## strontium aluminum niobate (Sr₂AlNbO₆) [Fm3̄m]
PBEsol results
remark: doubtful
hole conductivity effective mass (directional harmonic mean): 1.135 mₑ

## In2GaAlSe4 [I-4]
r2SCAN results
hole conductivity effective mass (directional harmonic mean): 0.513 mₑ

## selenium trioxide (SeO₃) [Cmcm], at 1 GPa
LDA results
remark: doubtful: it relaxed to a cell whose proportions differ from the given one's by over 8%
hole conductivity effective mass (directional harmonic mean): 1.833 mₑ

## SrO2 [Pa-3]
vdW-DF-C09 results
hole conductivity effective mass (directional harmonic mean): 1.535 mₑ

## LuOSi [R3̄m], +1.12% shear strain between [11-20] and [1-100]
r2SCAN-L results
hole conductivity effective mass (directional harmonic mean): 0.608 mₑ

## monoclinic gadolinium niobate, -1% uniaxial strain along [010]
PBEsol results
hole conductivity effective mass (directional harmonic mean): 1.624 mₑ
largest on-site spin moment: 6.874 μ_B
E(ε) − E(0): 0.710 meV/atom
uniaxial stress σ (positive in tension): -1.838 GPa

## Hg2Mg3Se4Te [Imm2]
r2SCAN results
remark: doubtful
hole conductivity effective mass (directional harmonic mean): 0.335 mₑ

## CdHgZn4Se6 [P3m1]
r2SCAN results
hole conductivity effective mass (directional harmonic mean): 0.317 mₑ

## Ga₂Se₂Te [I4₁md], -1.5% biaxial strain in the (001) plane
LDA results
hole conductivity effective mass (directional harmonic mean): 0.326 mₑ
E(ε) − E(0): 2.714 meV/atom
mean in-plane stress σ∥ (positive = tensile): -1.097 GPa

## CaZnO2 [Pmmn], +1.2% biaxial strain in the (001) plane
vdW-DF2 results
remark: doubtful
hole conductivity effective mass (directional harmonic mean): 0.887 mₑ

## C₁₅H₇Cl₂N₄O₂ [P2₁/c], at 2 GPa
OFR2 results
hole conductivity effective mass (directional harmonic mean): 0.845 mₑ

## GaSSe [P1̄]
rVV10 results
remark: doubtful
hole conductivity effective mass (directional harmonic mean): 1.234 mₑ

## InKP₂S₇ [C2]
HSE06 results
remark: doubtful
hole conductivity effective mass (directional harmonic mean): 1.151 mₑ

## CdMg₄S₃Te₂ [Imm2]
optB88-vdW results
hole conductivity effective mass (directional harmonic mean): 0.610 mₑ

## Ga₃In₅Se₈ [Pm]
SCAN results
hole conductivity effective mass (directional harmonic mean): 0.483 mₑ

## ilmenite cadmium metastannate, -2.4% uniaxial strain along [1-100]
r2SCAN results
remark: doubtful
hole conductivity effective mass (directional harmonic mean): 2.559 mₑ